* CoRuZnGa [I-4m2]: r2SCAN magnitude of the Ru quadrupole coupling constant 14.3 MHz, highest NQR transition frequency for Ru 4.28 MHz, zz component of the Zn electric-field-gradient tensor in its principal axis system -1.80 ×10²¹ V/m², Zn quadrupolar asymmetry parameter ηQ 0.00, magnitude of the Zn quadrupole coupling constant 5.32 MHz, highest NQR transition frequency for Zn 1.60 MHz
* CsLiLa2Se4 [Cmcm]: r2SCAN+rVV10 magnitude of the Li quadrupole coupling constant 0.061 MHz, highest NQR transition frequency for Li 0.031 MHz, zz component of the La electric-field-gradient tensor in its principal axis system 2.69 ×10²¹ V/m², La quadrupolar asymmetry parameter ηQ 0.61, magnitude of the La quadrupole coupling constant 13.4 MHz, highest NQR transition frequency for La 2.76 MHz
* Pd6La2Si [R-3m, no. 166]: r2SCAN magnitude of the Pd quadrupole coupling constant 159 MHz, highest NQR transition frequency for Pd 42.7 MHz, zz component of the Si electric-field-gradient tensor in its principal axis system -2.22 ×10²¹ V/m², Si quadrupolar asymmetry parameter ηQ 0.00
* C16H12F16I2N2 [P-1, no. 2]: r2SCAN+rVV10 magnitude of the I quadrupole coupling constant 2089 MHz, highest NQR transition frequency for I 627 MHz
* Ga6Cs2Ge3Te14 [P-3m1, no. 164]: r2SCAN+rVV10 magnitude of the Ga quadrupole coupling constant 11.8 MHz, highest NQR transition frequency for Ga 5.92 MHz
* Sr2Pt4Sn3Ge [P-4m2]: r2SCAN magnitude of the Ge quadrupole coupling constant 29.8 MHz, highest NQR transition frequency for Ge 4.97 MHz
* Zr3Nb2Ge3 [P63/mcm]: r2SCAN magnitude of the Nb quadrupole coupling constant 34.0 MHz, highest NQR transition frequency for Nb 5.67 MHz, zz component of the Ge electric-field-gradient tensor in its principal axis system 6.36 ×10²¹ V/m², Ge quadrupolar asymmetry parameter ηQ 0.34, magnitude of the Ge quadrupole coupling constant 30.1 MHz, highest NQR transition frequency for Ge 4.98 MHz
* Cr2NaK3O8 [P-3m1, no. 164]: r2SCAN magnitude of the Cr quadrupole coupling constant 6.08 MHz, highest NQR transition frequency for Cr 3.04 MHz